We ran SG4 on Cr2Ti in Fd-3m and found that its electronic DOS in a window of about ±0.4 eV centered on the Fermi energy is 0.676 states/eV per atom.
We ran DFT-LDA on Pb2MgS3 in Immm (remark: doubtful: it includes the strain energy of another functional's geometry) and found that its E_f is -0.88 eV atom⁻¹.
When BaGaTaO5 in C2/c is calculated with HSE06 hybrid DFT, the calculated largest energy gap near the Fermi level is 5.033 eV and the calculated HOMO-LUMO energy gap ΔE_HL is 5.033 eV.
We ran GGA-PBEsol on SrCaRu4Ga10 in C2/m and found that its E_f is -0.33 eV atom⁻¹.
When VZrO4F in C2/m is calculated with HSE06 hybrid DFT, the calculated largest energy gap near the Fermi level is 4.274 eV and the calculated HOMO-LUMO energy gap ΔE_HL is 4.274 eV.
When a (010)-oriented AlPtLu surface in Pnma (8.7 Å thick layer) is calculated with HSEsol+SOC, the WF is 4.20 eV.
We ran PET-OMat-S (machine-learned potential) on a (11-20)-oriented Al2Ni3PdHf2 surface in P3m1 (10.2 Å thick layer) and found that its surface energy is 1.88 J m-2.
We ran GGA-PBEsol on a (11-20)-oriented film of Ni2Pt2CoSi4 (≈8-Å-thick layer) and found that its calculated E_gap is 0.00 eV.
We ran GGA-PBEsol on FeZr3Hf3Se2 in P31m and found that its average volume per atom is 18.5 Å³ per atom.
When Ba_Sr in Zn4Y3Sr in P4/mmm (1/4 substitution) is calculated with r2SCAN meta-GGA, the ΔE_sub is 0.52 eV.
We ran r2SCAN meta-GGA on a (10-11)-oriented AlB2-type YB2 surface (20.5 Å thick layer) and found that its electronic DOS in a window of about ±0.2 eV centered on the Fermi energy is 0.288 states/eV per atom.
We ran OFR2 on Cu substituting for Ir in Ta4Ir in I4/m (1 in 5) (remark: doubtful: it includes the strain energy of another functional's geometry) and found that its ΔE_sub is 2.08 eV.